| Crystal | Symmetry | System | Theory | Result | measured |
|---|---|---|---|---|---|
| ZnN2O6 | Pa-3 | - | GGA-PBEsol | formation energy -0.67 eV per atom | formation enthalpy -483.7 kJ/mol (298 K) |
| Al$_{2}$SSe$_{2}$ | I4$_{1}$md, no. 109 | As at the S position, 1 out of 6 | r²SCAN | net spin moment of the cell 1 μB; largest spin moment on one atom 0.429 μB | - |